Computed values

(001)-oriented L-Mg2NF surface, slab thickness = 7.5 Å by WC -> conduction band minimum below the vacuum level 2.2 eV
(100)-oriented LiAg3Cl4 surface (space group I-42m), slab thickness = 5.8 Å by PBEsol -> conduction band minimum below the vacuum level 4.4 eV
(100)-oriented K2SnBr4 surface (space group C2/m), slab thickness = 12.4 Å by mBEEF -> conduction band minimum below the vacuum level 3.5 eV
ScPS4, neutral S vacancy (site 4 of 4) in a sheet, 36-atom cell by HSE06 (remark: doubtful) -> conduction band minimum below the vacuum level 4.2 eV
(100)-oriented Fr2AgAuCl6 surface (space group I4/mmm), slab thickness = 14.5 Å by HSE06 -> conduction band minimum below the vacuum level 4.8 eV
Hf2SnSe5Te (space group Cm), two-dimensional crystal, 2 layers thick by r2SCAN+D3(BJ) (remark: doubtful: the smearing may have much effect on the result) -> conduction band minimum below the vacuum level 5.6 eV
(001)-oriented TiVO4 surface (space group P21/m), slab thickness = 17.9 Å by LDA+U -> conduction band minimum below the vacuum level 4.0 eV
(100)-oriented Ba2ThAg2Se5 surface (space group C2/m), slab thickness = 19.0 Å by vdW-DF2 -> conduction band minimum below the vacuum level 3.5 eV